Crystal	Space group	Functional	Remark	Result
MnPtGe	P6$_3$/mmc	DFT (PBEsol)	-	c$_{11}$ 248.8 GPa; c$_{12}$ 177.1 GPa; c$_{13}$ 86.48 GPa; c$_{33}$ 204.0 GPa; c$_{44}$ 27.57 GPa; Poisson's ratio (Voigt–Reuss–Hill average) 0.383
Sr$_2$SnGeP$_4$	I$\bar{4}$	DFT (PBEsol)	doubtful: the cell is unstable against strain in DFT	c$_{11}$ 115.1 GPa; c$_{12}$ 49.64 GPa; c$_{13}$ 30.61 GPa; c$_{33}$ 40.71 GPa; c$_{44}$ 11.84 GPa
Ni$_3$AgCu$_2$Al$_2$	R3m	MACE-MPA-0 (machine-learned potential)	-	c$_{11}$ 239.4 GPa; c$_{12}$ 108.5 GPa; c$_{13}$ 94.12 GPa; c$_{33}$ 211.4 GPa; c$_{44}$ 29.51 GPa
Mo	P6/mmm	DFT (r2SCAN)	doubtful: the cell is unstable against strain in DFT	c$_{11}$ 309.5 GPa; c$_{12}$ 275.3 GPa; c$_{13}$ 130.7 GPa; c$_{33}$ 571.1 GPa; c$_{44}$ -50.46 GPa
CoCuSb	F$\bar{4}$3m	PET-OMat-S (machine-learned potential)	-	c$_{11}$ 90.87 GPa; c$_{12}$ 96.25 GPa; c$_{44}$ 18.03 GPa
MnFe2Pt2Pd5	P4mm	PET-OMat-S (machine-learned potential)	-	c$_{11}$ 93.62 GPa; c$_{12}$ -84.06 GPa; c$_{13}$ 43.15 GPa; c$_{33}$ 148.6 GPa; c$_{44}$ 86.88 GPa
Ru$_2$RhNi$_2$Pt$_5$	R$\bar{3}$m	SevenNet-l3i5 (machine-learned potential)	-	c$_{11}$ 347.6 GPa; c$_{12}$ 226.1 GPa; c$_{13}$ 144.4 GPa; c$_{33}$ 411.4 GPa; c$_{44}$ 23.08 GPa
Y$_2$Pt$_4$ZnIn$_3$	P$\bar{4}$m2	SevenNet-0 (machine-learned potential)	-	c$_{11}$ 95.72 GPa; c$_{12}$ 104.3 GPa; c$_{13}$ 97.76 GPa; c$_{33}$ 161.9 GPa; c$_{44}$ 13.01 GPa